First-principles data

| compound | space group | system | method | remark | isotropic ²⁹Si hyperfine parameter A_iso [MHz] | ²⁹Si dipolar hyperfine coupling T (A∥ = a_iso + 2T) [MHz] |
|---|---|---|---|---|---|---|
| diamond cubic Si | Fd-3m | vacancy–vacancy defect pair (V_Si–V_Si), charge +1, spin 1/2, about C2h symmetry, nucleus: Si with 4 Si at 2.34 to 2.38 Å, 3.86 Å from the atom with the most spin, mean of 4 alike | DFT-HSE06 | the ground state is unsure; not the lowest state that a search found; the isotropic part lacks core polarization | -18.4 | -1.58 |
| 4H-CSi | - | O–O defect pair (O_i–O_C), 4H polytype, charge +1, spin 1/2, on the hexagonal site of C, about Cs symmetry, nucleus: Si with 4 C at 1.87 to 1.89 Å, 2.98 Å from the atom with the most spin | r2SCAN on HSE06 geometries | this charge is never the stable one; the isotropic part lacks core polarization | -31.3 | -3.15 |